First-principles data

We ran r2SCAN on ScAgSn₂ in P4/mmm (remark: doubtful) and found that its mean carrier speed at the Fermi energy is 6.102 10⁵ m/s. When Ti₂N in P3̄m1 (on the lattice of Hf2N) is calculated with BEEF-vdW, the mean carrier speed at the Fermi energy is 1.880 10⁵ m/s. When CuP in Cmcm (on the lattice of RuP) is calculated with LDA (remark: doubtful), the mean carrier speed at the Fermi energy is 6.943 10⁵ m/s. When HfLi in P4/nmm is calculated with AM05 (remark: doubtful), the mean carrier speed at the Fermi energy is 3.582 10⁵ m/s. We ran PBEsol+SOC on hexagonal close-packed Rh (at 4 GPa) (remark: doubtful) and found that its mean carrier speed at the Fermi energy is 3.825 10⁵ m/s. We ran OFR2 on PdAuSn in I4mm (remark: doubtful) and found that its mean carrier speed at the Fermi energy is 9.354 10⁵ m/s. When TiHf₂Ga in P4/mmm (on the lattice of TiNb2Ga) is calculated with r²SCAN+SOC (remark: doubtful), the mean carrier speed at the Fermi energy is 2.312 10⁵ m/s. We ran HSE12s on ZrS in P4/nmm (+0.8% biaxial strain in the (110) plane) (remark: doubtful) and found that its mean carrier speed at the Fermi energy is 4.913 10⁵ m/s.